tetragonal YNiRu$_2$B [P4/mmm, tetragonal] by r²SCAN -> formation energy -0.37 eV/atom
cubic Au$_7$Zn [Fm$\bar{3}$m, cubic] by r²SCAN -> formation energy -0.05 eV/atom
tetragonal La$_3$GdCu$_2$O$_8$ [P4mm, tetragonal] by r²SCAN -> formation energy -2.87 eV/atom
rhombohedral NaPaS$_3$ [R$\bar{3}$, rhombohedral] by r2SCAN+rVV10 -> formation energy -1.71 eV/atom
orthorhombic Ti$_6$NbSn [Amm2, orthorhombic] by r²SCAN -> formation energy -0.13 eV/atom
orthorhombic Ca$_3$Pd$_3$Au [Cmcm, orthorhombic] by r²SCAN -> formation energy -0.71 eV/atom
monoclinic ordered IrSn$_{0.25}$Si$_{0.75}$ [Pm, monoclinic] by r²SCAN -> formation energy -0.53 eV/atom
monoclinic Fe$_2$OF$_3$ [C2, monoclinic] by r2SCAN+U -> formation energy -2.29 eV/atom
tetragonal ScCoIr$_2$B [P4/mmm, tetragonal] by r²SCAN -> formation energy -0.63 eV/atom
orthorhombic Sc$_3$Hf [Pmm2, orthorhombic] by r²SCAN -> formation energy 0.04 eV/atom
C10H9ClN2O6 [P-1] by r2SCAN+rVV10 -> formation energy -0.23 eV/atom
monoclinic Bi$_2$MgCoO$_6$ [P2$_1$/c, monoclinic] by r2SCAN+U -> formation energy -1.56 eV/atom
orthorhombic YPd$_6$Cu$_5$ [Cmmm, orthorhombic] by r²SCAN -> formation energy -0.32 eV/atom
rhombohedral Sr$_3$Y$_3$ScS$_8$ [R$\bar{3}$m, rhombohedral] by r²SCAN -> formation energy -2.36 eV/atom
Cs2NaLuBi2 [Ibam] by r2SCAN+rVV10 -> formation energy -0.74 eV/atom
monoclinic Tl$_3$Pu$_2$VSe$_6$ [C2/m, monoclinic] by r2SCAN+rVV10 -> formation energy -1.17 eV/atom
orthorhombic LaBiSb [Cmcm, orthorhombic] by r2SCAN+rVV10 -> formation energy -0.93 eV/atom
monoclinic Sr$_4$IrGa [C2/c, monoclinic] by r²SCAN -> formation energy -0.25 eV/atom
triclinic AgBrCl$_6$ [P$\bar{1}$, triclinic] by r2SCAN+rVV10 -> formation energy -0.24 eV/atom
Ca4Pt [Pm-3m] by r²SCAN -> formation energy -0.47 eV/atom
orthorhombic Rh$_3$Pd$_2$Ga$_3$ [Immm, orthorhombic] by r²SCAN -> formation energy -0.56 eV/atom
monoclinic NiAu$_2$GeO$_4$ [P2/m, monoclinic] by r2SCAN+U -> formation energy -1.08 eV/atom
tetragonal TiVCu [P4/nmm, tetragonal] by r²SCAN -> formation energy -0.10 eV/atom
monoclinic Cr$_2$Rh$_3$Ir$_3$ [Pm, monoclinic] by r²SCAN -> formation energy -0.17 eV/atom